We ran r2SCAN on LiCrTe2 [P-3m1] and found that its ρ_calc is 5.54 g/cm^3, its energy above the convex hull of competing phases is -17 meV atom⁻¹ and its atomization energy per atom is 3.15 eV per atom.

When LuScB4 [P6/mmm] is calculated with r2SCAN, the ρ_calc is 6.89 g/cm^3, the energy above the convex hull of competing phases is 5 meV atom⁻¹, the atomization energy per atom is 6.35 eV per atom and the density of states at the Fermi energy is 0.27 per eV per atom.